Ba2ZrTiO6 [Fm-3m], +2% [001] uniaxial strain
functional: GW (G₀W₀@PBE)
computed minimum direct energy gap: 3.776 eV

WC-type VN
functional: rSCAN
computed band gap: 0.00 eV
experimental value: VN (NaCl type, Fm-3m): band gap = 0 eV (a metal, no gap)